When Tl2CdSe2O6 in R-3m is calculated with DFT (r2SCAN), the E_form is -1.04 eV per atom.
We ran revPBE on V3Al2N in P4132 (+3% biaxial strain in the (001) plane) and found that its calculated bandgap energy is 0.00 eV.
When orthorhombic Al6P5As in C222, #21 is calculated with DFT (r2SCAN), the CBM effective mass is 0.32 m_e.
We ran PBE+D3(BJ) on cubic AlN (aluminum nitride) in F-43m, #216 and found that its calculated bandgap energy is 3.31 eV. As measured, it has a band gap of 5.34 eV (zinc blende, indirect).
When C in Fd-3m is calculated with HSE06@PBE, the calculated minimum vertical band gap is 6.904 eV. Experimentally, it has a smallest direct gap of 7.12 eV (diamond, single crystal, 133 K, reflectance).
We ran rigid-ion Morse (force field) on orthorhombic Ba2TiSnO6 (barium titanium tin oxide) in Pmm2, #25 (-0.75% biaxial strain in the (001) plane) (remark: doubtful) and found that its average volume per atom is 13.3 A^3/atom.
When tetragonal Sr3Ru2SnO9 (strontium ruthenium tin oxide) in P4/mmm, #123 (+2% biaxial strain in the (110) plane) is calculated with MACE-MPA-0 (machine-learned potential), the average volume per atom is 13.4 A^3/atom.
When rock-salt lead telluride is calculated with hybrid DFT (HSE06), the calculated bandgap energy is 1.09 eV. In the lab, it shows a band gap of 0.31 eV (direct).
We ran DFT-LDA on a sheet of Sb2Te3 (+0.8% uniaxial strain along a shortest lattice vector) and found that its strain energy per atom is 0.390 meV per atom and its 2D uniaxial stress σ (positive in tension) is 0.497 N/m.
When monoclinic TiZr2GeO8 in Cm, #8 (-2.4% biaxial strain in the (010) plane) is calculated with rigid-ion Morse (force field) (remark: doubtful: it relaxed to a cell whose proportions differ from the given one's by over 8%), the average volume per atom is 12.3 A^3/atom.
We ran DFT (PBEsol) on rhombohedral BaAl2ZrO6 (barium aluminum zirconium oxide) in R32, #155 and found that its hole effective mass (harmonic mean over directions) is 1.053 m_e.
When orthorhombic Ti3VSi8 (titanium vanadium silicide) in C222, #21 (+2% biaxial strain in the (001) plane) is calculated with DFT (PBEsol), the lattice constant a is 8.273 Å, the lattice parameter b is 8.615 Å, the unit-cell parameter c is 4.679 Å, the density ρ is 4.176 g cm⁻³, the mean nearest-neighbour distance is 2.527 Å and the minimum first-shell distance around Ti is 2.549 Å.
When trigonal GeTi3O8 in P3, #143 is calculated with DFT (PBEsol), the density ρ is 2.058 g cm⁻³, the mean nearest-neighbour distance is 1.776 Å, the lattice constant a is 5.801 Å, the unit-cell parameter c is 9.532 Å and the ⟨d⟩ from the Ti site to its 4 NNs is 1.803 Å.
When Fe2NiF6 in P42/mnm is calculated with PBE+U, the largest atomic spin magnetic moment is 3.780 Bohr magnetons.
When rhombohedral Sc3PO7 in R3m, #160 is calculated with DFT (PBEsol), the density ρ is 3.216 g cm⁻³, the mean nearest-neighbour distance is 1.790 Å, the lattice constant a is 8.305 Å, the unit-cell parameter c is 7.205 Å and the ⟨d⟩ from the Sc site to its 5 NNs is 2.062 Å.
We ran PET-MAD-S 1.6 (machine-learned potential) on hexagonal NaPbSi (sodium lead silicide) in P63/mmc, #194 and found that its bulk modulus K is 39 GPa.
When hexagonal CO2 (carbon dioxide) in P6222, #180 is calculated with DFT (PBEsol), the E_form is -0.73 eV per atom.
We ran DFT (PBEsol) on monoclinic HfTi2IrSi4 (hafnium titanium iridium silicide) in Pm, #6 and found that its calculated bandgap energy is 0.00 eV.
We ran DFT (PBE) on orthorhombic BiCuTeSe in Pmc21, #26 (+2% biaxial strain in the (100) plane) and found that its lattice constant a is 4.202 Å, its lattice parameter b is 4.457 Å, its unit-cell parameter c is 12.88 Å, its density ρ is 6.594 g cm⁻³, its mean nearest-neighbour distance is 2.549 Å and its minimum first-shell distance around Bi is 2.714 Å.
When 4H-silicon carbide (-1% uniaxial strain along [11-20]) is calculated with Tersoff (force field), the strain energy per atom is 1.462 meV per atom and the uniaxial tensile stress (negative in compression) is -4.525 GPa.
When rhombohedral SrSiSb in R3, #146 is calculated with AM05, the mean density of states in a window of roughly ±0.4 eV centred on E_F is 0.441 states/eV per atom.
We ran DFT (r2SCAN) on tetragonal Ba2LaNbO6 (barium lanthanum niobium oxide) in P4/mmm, #123 (at 7.5 GPa) and found that its lattice constant a is 4.288 Å, its unit-cell parameter c is 8.588 Å, its density ρ is 6.337 g cm⁻³, its mean nearest-neighbour distance is 2.243 Å and its ⟨d⟩ from the La site to its 6 NNs is 2.232 Å.
When orthorhombic PbMg7Se6Te2 in Amm2, #38 (+2.4% uniaxial strain along [001], other dimensions held) is calculated with HSE06@PBE, the calculated minimum vertical band gap is 2.620 eV.
We ran MACE-MPA-0 (machine-learned potential) on rhombohedral ZnCdGe2O6 in R3, #146 (remark: without LO-TO splitting) and found that its highest Γ-point phonon frequency is 648 1/cm.